Calculated properties

| Formula | Case | Theory | Remark | Initial-state Bader charge of C (no core hole) [e] | net Bader charge of the core-ionized carbon atom, core-hole charge included [e] | Extra electrons in the adsorbate's Bader volumes with the core hole relative to the ground state (overestimate of charge transfer) |
|---|---|---|---|---|---|---|
| silanol-terminated SiO$_2$ (α-cristobalite, (101) face) with 4.9 single ≡Si–OH sites per nm² | C atom (in C2H6NSi; bonded to 3 H and N) of the adsorbed product of the step O-SiH(NMe2)2* → O-SiH(NMeCH2)* + HNMe2 (earlier: SiH(NMe2)3 binds at O-H and loses NMe2 as HNMe2), coverage 0.61 per nm² | r²SCAN on r²SCAN+rVV10 geometries | the product may have lower forms | 0.41 | -0.73 | 0.09 |